Calculated properties

Crystal	Symmetry	Method	Result
RaAs3	C2/m	r²SCAN+rVV10	N(E$_{F}$) with SOC 0.04 per eV per atom
RbLiRuO₄	P6₃	r2SCAN	energy offset ΔE to the next same-spin valence band 0.00 eV
CaHfO$_{3}$	Cmcm	r2SCAN	electron effective mass along [010] 0.48 m₀; c-axis electron effective mass 0.50 m₀; effective electron mass in the a direction 1.9 m₀
TiCoRhGa	F$\bar{4}$3m	r2SCAN	nearest-neighbour bond length d(Co–Ga) 2.59 Å; nearest-neighbour bond length d(Ti–Co) 2.59 Å; nearest-neighbour bond length d(Ti–Rh) 2.59 Å
Cs$_{2}$BiCuBr$_{6}$	Fm$\bar{3}$m	r²SCAN+rVV10	highest Br NQR frequency 109 MHz
YSb$_{2}$	Pnma	r²SCAN+rVV10	optical absorption per unit volume of a small spherical particle in water between 400 and 700 nm 10 μm²/μm³; optical absorption per unit volume of a small spherical particle in water between 700 and 1350 nm 4.7 μm²/μm³
Ca(SH)I	P6$_{3}$mc	r²SCAN+rVV10	V/N 27 A^3/atom
Ba₂YMn₂F₁₁	P3₂	r²SCAN+U	hull distance 62 meV per atom; calculated density 4.73 g/cm3